Computed values

* RbMn2HTe2 in #123: r2SCAN+rVV10 largest atomic moment 3.82 μB, magnetisation 0.00 T, lead of parallel spins over the best other order -294.1 meV per magnetic atom
* KPdRhF6 in #146: r²SCAN largest atomic moment 1.35 μB, magnetisation 0.17 T, lead of parallel spins over the best other order 23 meV per magnetic atom
* VO2 (vanadium dioxide) in #29: PBE+U largest atomic moment 0.84 μB, magnetisation 0.39 T, lead of parallel spins over the best other order 17 meV per magnetic atom
* CuZn(OH)4 in P21: r2SCAN+rVV10 largest atomic moment 0.68 μB, magnetisation 0.00 T, lead of parallel spins over the best other order -7 meV per magnetic atom
* VO in Cm: r2SCAN+U largest atomic moment 2.16 μB, magnetisation 0.00 T, lead of parallel spins over the best other order -429 meV per magnetic atom
* LaMnOsO6 in P312: r2SCAN+U largest atomic moment 2.56 μB, magnetisation 0.00 T, lead of parallel spins over the best other order -22 meV per magnetic atom
* CuCo2FeS4 in #5: r2SCANh largest atomic moment 3.59 μB, magnetisation 0.00 T
* Zr6CoIn2 in #189: r²SCAN largest atomic moment 0.14 μB, magnetisation 0.10 T, size of the spin polarisation at Fermi level 7 %, lead of parallel spins over the best other order 6 meV per magnetic atom
* LaVI6 in #146: r2SCAN+rVV10 largest atomic moment 1.97 μB, magnetisation 0.07 T, lead of parallel spins over the best other order 2 meV per magnetic atom
* EuBi2O4 in #166: r2SCAN+rVV10 (remark: the magnetic order is undecided) largest atomic moment 6.32 μB, magnetisation 0.00 T, size of the spin polarisation at Fermi level 0.0 %, lead of parallel spins over the best other order -1 meV per magnetic atom
* UO2Br in #63: r2SCAN+rVV10 largest atomic moment 0.87 μB, magnetisation 0.00 T, lead of parallel spins over the best other order -11 meV per magnetic atom
* NaFeS2 in #122: GGA-PBE largest atomic moment 2.96 μB, magnetisation 0.00 T, lead of parallel spins over the best other order -452 meV per magnetic atom
* KCo2F6 in #216: HSE largest atomic moment 3.19 μB, magnetisation 0.00 T
* ZnCo4S5 in #160: r2SCAN+rVV10 largest atomic moment 2.21 μB, magnetisation 0.00 T, lead of parallel spins over the best other order -172 meV per magnetic atom
* Tl3CrCl5 in #127: r2SCAN+U+rVV10 largest atomic moment 3.38 μB, magnetisation 0.00 T, lead of parallel spins over the best other order -5 meV per magnetic atom
* TlCrS2 in #160: r2SCAN+rVV10 largest atomic moment 2.80 μB, magnetisation 0.43 T, lead of parallel spins over the best other order 1 meV per magnetic atom [expt.: TlCrS2 (phase not stated): saturation moment per atom 0.497 μB (powder, 3 K)]
* Cs3FeO4 in #32: r2SCAN+U (remark: the magnetic order is undecided) largest atomic moment 2.32 μB, magnetisation 0.10 T, lead of parallel spins over the best other order 0.3 meV per magnetic atom
* BiNi3O6 in #146: r2SCAN+U largest atomic moment 1.71 μB, magnetisation 0.11 T, size of the spin polarisation at Fermi level 100 %, lead of parallel spins over the best other order -7 meV per magnetic atom
* Na2CuFeO4 in #82: r2SCAN+U largest atomic moment 3.69 μB, magnetisation 0.00 T, lead of parallel spins over the best other order -42 meV per magnetic atom
* MnPS4 in #2: r2SCAN+rVV10 largest atomic moment 3.60 μB, magnetisation 0.00 T, lead of parallel spins over the best other order -8.6 meV per magnetic atom
* Cs2MnCrCl6 in #139: r2SCAN+rVV10 largest atomic moment 4.33 μB, magnetisation 0.00 T, lead of parallel spins over the best other order -7 meV per magnetic atom
* Mn2ZnAs2 in P42/nmc: r2SCAN+rVV10 largest atomic moment 3.91 μB, magnetisation 0.00 T, lead of parallel spins over the best other order -435 meV per magnetic atom
* URh3B2 in #191: GGA-PBE largest atomic moment 2.10 μB, magnetisation 0.33 T, size of the spin polarisation at Fermi level 74 %, lead of parallel spins over the best other order 18 meV per magnetic atom
* CeNi2Al4Ge2 in P-3m1: r²SCAN (remark: the magnetic order is undecided) largest atomic moment 0.99 μB, magnetisation 0.00 T, size of the spin polarisation at Fermi level 0.0 %, lead of parallel spins over the best other order -1 meV per magnetic atom